First-principles data

With MACE-MPA-0 (machine-learned potential), we obtain for intermetallic NbNi₅ (space group C2/m, no. 12) a softest optical mode frequency at q = 0 (negative if unstable) of 139.5 cm-1.

With rVV10, we obtain for InB₂P₃ (space group P6₃/m, no. 176) a softest optical mode frequency at q = 0 (negative if unstable) of -54.76 cm-1.

Calculations on ZrTaV₂O₆ (zirconium tantalum vanadium oxide) (space group R3, no. 146) with MACE-MPA-0 (machine-learned potential) yield a softest optical mode frequency at q = 0 (negative if unstable) of 130.0 cm-1.

With PET-MAD-S 1.6 (machine-learned potential), we obtain for ordered Mg₂Cd₀.₅Hg₀.₅CuSe₄ (space group Pm, no. 6) a softest optical mode frequency at q = 0 (negative if unstable) of 18.58 cm-1.

With Stillinger-Weber (force field), we obtain for Cd5HgSSe5 (space group P3m1) a softest optical mode frequency at q = 0 (negative if unstable) of 31.88 cm-1.

Calculations on BeSnPAs (space group Cc, no. 9) with PET-OMAD-S (machine-learned potential) yield a softest optical mode frequency at q = 0 (negative if unstable) of 82.85 cm-1.

Calculations on ordered BiSbSe₁.₅Te₁.₅ (space group P2/m, no. 10) with rVV10 yield a softest optical mode frequency at q = 0 (negative if unstable) of 13.27 cm-1.

With PET-OMat-S (machine-learned potential), we obtain for SrTiIrAl (space group F-43m) a softest optical mode frequency at q = 0 (negative if unstable) of 104.8 cm-1.

Calculations on NbVN2 (space group Pmm2) with SevenNet-0 (machine-learned potential) yield a softest optical mode frequency at q = 0 (negative if unstable) of 116.5 cm-1.

With SevenNet-0 (machine-learned potential), we obtain for ordered Hf₁.₅Ti₀.₅O (space group C2/m, no. 12) a softest optical mode frequency at q = 0 (negative if unstable) of -131.9 cm-1.

With GGA-PBEsol, we obtain for Rb₂AuCuTe₂ (rubidium gold copper telluride) (space group C2/m, no. 12) a softest optical mode frequency at q = 0 (negative if unstable) of 14.52 cm-1.

With MACE-MPA-0 (machine-learned potential), we obtain for intermetallic HfNbAg (space group I4mm, no. 107) a softest optical mode frequency at q = 0 (negative if unstable) of 80.29 cm-1.

With GGA-PBEsol, we obtain for intermetallic Ca₂PtAu (space group Amm2, no. 38) (under uniaxial strain of +2.4% in the [100] direction, other dimensions fixed) a softest optical mode frequency at q = 0 (negative if unstable) of 66.78 cm-1.

Calculations on ZrTa₂C (zirconium tantalum carbide) (space group Cmmm, no. 65) with GGA-PBEsol yield a softest optical mode frequency at q = 0 (negative if unstable) of 110.7 cm-1.

With GGA-PBEsol, we obtain for Sn₂Si₄C₅Ge (space group Pmm2, no. 25) a softest optical mode frequency at q = 0 (negative if unstable) of 95.70 cm-1.

With rVV10, we obtain for NbSnS₂Se₂ (space group C2/m, no. 12) a softest optical mode frequency at q = 0 (negative if unstable) of -127.3 cm-1.